Computed values

Li2V2Se3S (space group P3m1) by PBEsol → hole effective mass (harmonic mean over directions) 1.210 mₑ, VRH shear modulus G 53.03 GPa, Young's modulus E in the Hill approximation 128.9 GPa, c11 165.2 GPa, c12 43.61 GPa
NbTaN2 (space group Pc, No. 7) by r2SCANh → theoretical direct band gap 1.306 eV
Hg3CdS4 (space group R3m, No. 160), +0.8% [1-100] uniaxial strain by PBEsol → average volume per atom 25.4 Å3/atom
CuCo6Ti5 (space group Immm, No. 71), -1.5% [001] uniaxial strain by MACE-MPA-0 (machine-learned potential) → strain energy per atom 1.223 meV/atom, tension-positive uniaxial stress -2.014 GPa
Mn7Fe2O6 (space group C2/m) by HSE06 (remark: doubtful: the run may have ended in a false, metastable or unconverged electronic or spin state) → magnetization M 2.24 Bohr magnetons per atom
C10H6Tl2F4N4 (space group C2/m, No. 12), under 1 GPa by r2SCAN+D3(BJ) → maximum distance from N to its first-shell neighbors 1.357 Å, volumetric strain -6.170 %
MoReS2Te2 (space group Imm2), -0.8% biaxial strain in the (001) plane by r²SCAN → density of states within about 0.4 eV of the Fermi energy 0.391 states/eV per atom, strain energy per atom 0.933 meV/atom, mean in-plane stress (negative in compression) -0.801 GPa
Ag3Sr (space group P63/mmc, No. 194) by r²SCAN → average volume per atom 24.5 Å3/atom